First-principles data

DFT-PBE run on MgSnS2 (P4/mmm, no. 123), in the unit cell of MgPbS2 finished: computed energy band gap = 0.00 eV
GFN1-xTB (tight binding) run on GeSi5 (Imm2, no. 44), +3% strain applied along the [001] axis finished: V/N = 22.6 Å³/atom